DFT results

When N_O (next to 1 Cu and 2 W) in copper gallium tungsten oxide (CuGaW₂O₈) (C2/c, monoclinic) (1 in 32) is calculated with HISS, the calculated E_LUMO − E_HOMO is 1.128 eV, the net μ_spin per cell is 1 μB and the maximum local spin moment is 0.836 μB.
When the (010) surface of B4NP2As (Cm) (6.1 Å film) is calculated with HSE06, the conduction band minimum below the vacuum level is 4.19 eV.